Simulation summary

Q: What does DFT (LDA) give for Se in R-3m (at 1 GPa)?
A: The DOS within ~0.2 eV of E_F is 0.471 states/eV per atom and the Fermi-surface average of v_F is 16.58 10⁵ m/s.

Task: estimate the DFT-PBEsol result for the Y-Tl compound YTl3 in Pm-3m (at the lattice parameters of YIn3).
Answer: DOS within ~0.2 eV of E_F 0.422 states/eV per atom, free-carrier plasma energy averaged over all directions 6.646 eV and direction-averaged ρλ 11.06 10⁻¹⁶ Ω m²

Q: What does DFT (LDA) give for the Au-Cu compound AuCu6 in R-3m (uniaxially strained by -0.5% along [0001])?
A: The DOS within ~0.2 eV of E_F is 0.296 states/eV per atom.

Q: What does SCAN give for the barium niobium titanium oxide Ba2NbTiO6 in P4/mmm (-2% (110) biaxial strain)?
A: The DOS within ~0.2 eV of E_F is 0.198 states/eV per atom.

Q: What does DFT-r2SCAN give for the Pd-Fe compound PdFe2 in P-3m1?
A: The DOS within ~0.2 eV of E_F is 0.893 states/eV per atom, the Fermi-surface average of v_F is 3.090 10⁵ m/s, the spin polarization near E_F is -69.78 % and the highest spin moment of any atom is 3.135 Bohr magnetons.

Q: What does PBE+D3(BJ) give for ZrTe2 in P-3m1?
A: The DOS within ~0.2 eV of E_F is 0.338 states/eV per atom and the Fermi-surface average of v_F is 5.355 10⁵ m/s.

Q: What does DFT-PBEsol give for the strontium indium phosphide SrInP in P-6m2?
A: The DOS within ~0.2 eV of E_F is 0.415 states/eV per atom and the Fermi-surface average of v_F is 5.459 10⁵ m/s.

Q: What does DFT (LDA) give for copper in Im-3m?
A: The DOS within ~0.2 eV of E_F is 0.295 states/eV per atom and the Fermi-surface average of v_F is 11.12 10⁵ m/s.

Q: What does revPBE give for germanium in Ia-3 (external pressure of 2 GPa)?
A: The DOS within ~0.2 eV of E_F is 0.177 states/eV per atom.

Task: estimate the DFT (LDA) result for ReSSe in R3m.
Answer: DOS within ~0.2 eV of E_F 0.673 states/eV per atom and Fermi-surface average of v_F 3.610 10⁵ m/s

Q: What does DFT-PBE give for SiSn in Fm-3m?
A: The DOS within ~0.2 eV of E_F is 0.548 states/eV per atom, the Fermi-surface average of v_F is 12.76 10⁵ m/s and the ΔE relative to Cm is 232.1 meV per atom.

Task: estimate the DFT (LDA) result for the Co-Cu compound CoCu in P2/m.
Answer: DOS within ~0.2 eV of E_F 0.950 states/eV per atom, spin polarization near E_F -60.15 % and highest spin moment of any atom 1.478 Bohr magnetons